DFT (LDA) gives the monoclinic PtNi6 (100) surface in C2/m (9.9 Å slab) an E_vac − EF of 5.09 eV.
DFT-PBE predicts that the (100) surface of NbPSe in Immm (6.9 Å film) has an E_vac − EF of 4.91 eV.
In experiments on Ir (Fm-3m), the work function is 5.67 eV (one particular crystal face). vdW-DF-C09 predicts that the hexagonal close-packed iridium (10-10) surface (14.1 Å slab) has an E_vac − EF of 5.26 eV.
DFT-PBEsol gives a (110)-oriented slab of magnesia (thickness ≈ 7 Å, Ni substituted for the outermost Mg) an E_vac − EF of 5.59 eV.
DFT-r2SCAN gives the L21 LaCu2In (110) surface (9.6 Å slab) an E_vac − EF of 2.95 eV.
rev-vdW-DF2 gives the tetragonal V2MnCo (110) surface in P4/mmm (8.1 Å slab) an E_vac − EF of 4.84 eV.
DFT-PBE predicts that the orthorhombic dinickel germanide (010) surface (5.8 Å slab) has an E_vac − EF of 4.75 eV.
r2SCAN+D3(BJ) gives a 2D form of orthorhombic PdTa2Se5 in Cmcm (layer number N = 1) an E_vac − EF of 5.17 eV.